Simulation summary

β-gallium oxide, Si_Ga–Zn_Ga center, charge +1, at a 4-fold site of Ga, C1 symmetry, atom: the defect's Si, with 4 O as neighbours | DFT-r2SCAN | single-atom spring constant k_max along the stiffest direction with all other atoms clamped 46.2 eV/Å² | on-site IFC (intermediate axis, other atoms fixed) 40.2 eV/Å² | smallest eigenvalue of the on-site force-constant matrix with all other atoms held fixed 37.3 eV/Å²
ZB gallium arsenide, As_Ga–B_Ga center, charge +1, Cs symmetry, atom: the defect's B, with 4 As as neighbours | DFT-r2SCAN | single-atom spring constant k_max along the stiffest direction with all other atoms clamped 9.54 eV/Å² | on-site IFC (intermediate axis, other atoms fixed) 9.40 eV/Å² | smallest eigenvalue of the on-site force-constant matrix with all other atoms held fixed 9.10 eV/Å²
β-Si3N4 (P63/m), Mg on Si's site next to Si on N's site, charge -1, C1 symmetry, atom: the defect's Mg, with 4 N as neighbours | DFT-r2SCAN (remark: the structure may be metastable in r2SCAN) | single-atom spring constant k_max along the stiffest direction with all other atoms clamped 22.2 eV/Å² | on-site IFC (intermediate axis, other atoms fixed) 21.8 eV/Å² | smallest eigenvalue of the on-site force-constant matrix with all other atoms held fixed 5.42 eV/Å²
rutile GeO2 (P42/mnm), N on O's site next to N on O's site, charge +2, C1 symmetry, atom: one of the defect's two N, with 1 N and 2 Ge as neighbours | DFT-r2SCAN | single-atom spring constant k_max along the stiffest direction with all other atoms clamped 75.8 eV/Å² | on-site IFC (intermediate axis, other atoms fixed) 25.6 eV/Å² | smallest eigenvalue of the on-site force-constant matrix with all other atoms held fixed 11.3 eV/Å²
zinc-blende gallium phosphide, Si_Ga–Zn_Ga center, charge 0, Cs symmetry, atom: the defect's Si, with 4 P as neighbours | DFT-r2SCAN | single-atom spring constant k_max along the stiffest direction with all other atoms clamped 14.8 eV/Å² | on-site IFC (intermediate axis, other atoms fixed) 13.8 eV/Å² | smallest eigenvalue of the on-site force-constant matrix with all other atoms held fixed 13.6 eV/Å²
2H-tungsten disulfide (P63/mmc, hexagonal), Mo_W–H_i center, 2H polytype, at the measured lattice, charge +1, Cs symmetry, atom: the defect's H, with 3 W as neighbours | DFT-r2SCAN | single-atom spring constant k_max along the stiffest direction with all other atoms clamped 9.34 eV/Å² | on-site IFC (intermediate axis, other atoms fixed) 9.26 eV/Å² | smallest eigenvalue of the on-site force-constant matrix with all other atoms held fixed 1.99 eV/Å² | H − D isotopic difference in harmonic zero-point vibrational energy (ZPVE) 71 meV
hexagonal lanthanum oxide, Si_La–H_i center, charge +2, C1 but nearly Cs symmetry, atom: the defect's H, with 1 O and 3 La as neighbours | DFT-r2SCAN (remark: may depend on the cell's size and k-points) | single-atom spring constant k_max along the stiffest direction with all other atoms clamped 44.3 eV/Å² | on-site IFC (intermediate axis, other atoms fixed) 2.52 eV/Å² | smallest eigenvalue of the on-site force-constant matrix with all other atoms held fixed 1.54 eV/Å² | H − D isotopic difference in harmonic zero-point vibrational energy (ZPVE) 87 meV
monoclinic zirconia (P21/c, monoclinic), C_O–N_O center, charge +3, at a 3-fold site of O, C1 symmetry, atom: the defect's C, with 1 N and 2 Zr as neighbours | DFT-r2SCAN | single-atom spring constant k_max along the stiffest direction with all other atoms clamped 105.9 eV/Å² | on-site IFC (intermediate axis, other atoms fixed) 8.27 eV/Å² | smallest eigenvalue of the on-site force-constant matrix with all other atoms held fixed 4.14 eV/Å²
HfZrO4 (Pc), C on O's site next to Ga on Hf's site, polar orthorhombic phase, Hf and Zr in alternate (001) planes, charge +3, at a 3-fold site of O, C1 symmetry, atom: the defect's C, with 3 O, 1 Ga, 1 Hf and 1 Zr as neighbours | DFT-r2SCAN (remark: the structure may be metastable in r2SCAN) | single-atom spring constant k_max along the stiffest direction with all other atoms clamped 47.5 eV/Å² | on-site IFC (intermediate axis, other atoms fixed) 29.1 eV/Å² | smallest eigenvalue of the on-site force-constant matrix with all other atoms held fixed 25.4 eV/Å²
wurtzite gallium nitride (P63mc, hexagonal), Fe_Ga–P_N center, charge -1, Cs symmetry, atom: the defect's P, with 3 Ga and 1 Fe as neighbours | DFT-r2SCAN | single-atom spring constant k_max along the stiffest direction with all other atoms clamped 21.2 eV/Å² | on-site IFC (intermediate axis, other atoms fixed) 20.6 eV/Å² | smallest eigenvalue of the on-site force-constant matrix with all other atoms held fixed 19.1 eV/Å²
h-boron nitride (P63/mmc, hexagonal), O_N–H_i center, at the measured lattice, charge +1, Cs symmetry, atom: the defect's H, with 1 B as neighbours | DFT-r2SCAN | single-atom spring constant k_max along the stiffest direction with all other atoms clamped 9.52 eV/Å² | on-site IFC (intermediate axis, other atoms fixed) 3.09 eV/Å² | smallest eigenvalue of the on-site force-constant matrix with all other atoms held fixed 2.33 eV/Å² | H − D isotopic difference in harmonic zero-point vibrational energy (ZPVE) 59 meV
zinc-blende ZnTe, point defect Al_Zn, charge +1, Td symmetry, atom: the defect's Al, with 4 Te as neighbours | DFT-r2SCAN | single-atom spring constant k_max along the stiffest direction with all other atoms clamped 8.20 eV/Å² | on-site IFC (intermediate axis, other atoms fixed) 8.19 eV/Å² | smallest eigenvalue of the on-site force-constant matrix with all other atoms held fixed 8.18 eV/Å²